Simulation summary

We ran r2SCAN with HSE06 band edges on Pd on Ta's site in ferroelectric LiTaO3 [R3c] (remark: less sure for a partly filled d or f shell; a charge may not be stable; an unsure finite-size correction; the host's gap is unsure) and found that its transition level above valence band (-4/-5) is 5.25 eV and its transition level below conduction band (-4/-5) is 0.19 eV. When the (La<sub>Hf</sub> + Y<sub>Hf</sub>) complex in HfZrO<sub>4</sub> (HZO) [Pc, #7] (ordered alloy, lowest-energy configuration for each charge state) is calculated with r²SCAN (remark: the pair may not be bound; its two charges lie on unlike sites or axes; not checked against measurements), the transition level above valence band (0/-2) is 0.36 eV, the pressure coefficient of the transition level's height above the valence band (0/-2) is 9 meV/GPa and the pressure coefficient of the transition level's depth below the conduction band (0/-2) is 4 meV/GPa. We ran DD-RSH-CAM on Au<sub>Mg</sub> in MgZnO<sub>2</sub> [Pmc2<sub>1</sub>, #26] (chemically ordered alloy) (remark: not converged with the cell's size; spin-orbit coupling matters here, and is left out; less sure for a partly filled d or f shell; the host's gap may be too wide; this method missed its lab check) and found that its transition level above valence band (+3/+2) is 0.84 eV, its transition level below conduction band (+3/+2) is 4.89 eV, its transition level above valence band (+2/+1) is 2.17 eV and its transition level below conduction band (+2/+1) is 3.56 eV. We ran HSE on Fe on Ga's site next to interstitial Li in β-Ga2O3 [C2/m] (in its lowest form at each charge) (remark: not checked against measurements) and found that its transition level above valence band (+1/0) is 3.07 eV, its pressure coefficient of the transition level's height above the valence band (+1/0) is 13 meV/GPa and its pressure coefficient of the transition level's depth below the conduction band (+1/0) is 33 meV/GPa. When the (S<sub>N</sub> + V<sub>N</sub>) complex in AlN (aluminum nitride) (ground-state structure at each charge state q) is calculated with r²SCAN (remark: not checked against measurements), the transition level above valence band (0/-1) is 4.27 eV, the pressure coefficient of the transition level's height above the valence band (0/-1) is 7 meV/GPa and the pressure coefficient of the transition level's depth below the conduction band (0/-1) is 35 meV/GPa. When Al on Sr's site in Aurivillius-phase SrBi2Ta2O9 [Cmc21] is calculated with HSE06 + a hydrogenic model with r2SCAN's band mass (remark: the host's gap is unsure; this method missed its lab check), the transition level above valence band (+1/0) is 3.76 eV and the transition level below conduction band (+1/0) is 0.00 eV. When Ti on Hf's site next to interstitial H in HfO2 [Pca21] (in its lowest form at each charge) is calculated with DD-r2SCAN (remark: not checked against measurements), the transition level above valence band (+1/0) is 3.69 eV, the pressure coefficient of the transition level's height above the valence band (+1/0) is 19 meV/GPa and the pressure coefficient of the transition level's depth below the conduction band (+1/0) is -8 meV/GPa. We ran HSE on Ca on Al's site next to interstitial H in alpha-Al2O3 [R-3c] (in its lowest form at each charge) (remark: not checked against measurements) and found that its transition level above valence band (+2/+1) is 0.29 eV, its pressure coefficient of the transition level's height above the valence band (+2/+1) is -16 meV/GPa and its pressure coefficient of the transition level's depth below the conduction band (+2/+1) is 68 meV/GPa. When a neighbouring Nb_Mo + C_S defect pair in a free-standing 2H-MoS<sub>2</sub> monolayer is calculated with HSE (remark: a charge is only barely stable; such values missed their lab check), the transition level above valence band (+1/0) is 0.07 eV, the transition level below conduction band (+1/0) is 2.15 eV and the transition level relative to the vacuum level (+1/0) is -6.30 eV. We ran r2SCAN+rVV10 on interstitial W inside the layer in free-standing monolayer WSi2N4 (remark: the same atoms are lower as another defect; such values missed their lab check) and found that its transition level above valence band (+1/0) is 0.32 eV, its transition level below conduction band (+1/0) is 1.92 eV, its transition level relative to the vacuum level (+1/0) is -4.90 eV, its transition level above valence band (0/-1) is 1.94 eV, its transition level below conduction band (0/-1) is 0.30 eV and its transition level relative to the vacuum level (0/-1) is -3.28 eV. When V<sub>O</sub> in zircon-type ZrSiO<sub>4</sub> (total magnetic moment 0 μB for q = 0 and 1 μB for q = -1) is calculated with HSE, the transition level above valence band (0/-1) is 5.89 eV and the transition level below conduction band (0/-1) is 0.57 eV. We ran HSE on the (Ti<sub>Si</sub> + V<sub>Si</sub>) complex in 4H-silicon carbide (ground-state structure at each charge state q) (remark: not checked against measurements) and found that its transition level above valence band (-2/-3) is 2.71 eV, its pressure coefficient of the transition level's height above the valence band (-2/-3) is 2 meV/GPa and its pressure coefficient of the transition level's depth below the conduction band (-2/-3) is 0 meV/GPa.